With PET-OMat-S (machine-learned potential), we obtain for Ni1 Si4 Zr1 (R-3m, rhombohedral) a bulk modulus B of 121 GPa.
With vdW-DF-cx, we obtain for C1 Cu2 N2 (I4/mmm, tetragonal) (-1.5% equibiaxial strain in (100)) an energy relative to the unstrained structure of 1.502 meV per atom and a mean in-plane stress σ∥ (positive = tensile) of -1.621 GPa.
With GGA-PBEsol, we obtain for SnSi2Ge3 (Cm) a density of electronic states g(E) within roughly 0.4 eV on either side of the Fermi level of 0.088 states/eV per atom and a ΔE relative to the Cm ordered structure (44% unlike pairs) of 4.302 meV per atom.
With revTPSS, we obtain for Al1 B2 N2 P1 (P3m1, trigonal) a hole conductivity effective mass (directional harmonic mean) of 0.364 m₀.